Calculated properties

## Ba2 Ca3 [Cmce]
r2SCAN results
N(E_F): 0.69 per eV per atom

## As2 Yb1 Zn2 [P3̄m1]
r2SCAN results
N(E_F): 0.14 per eV per atom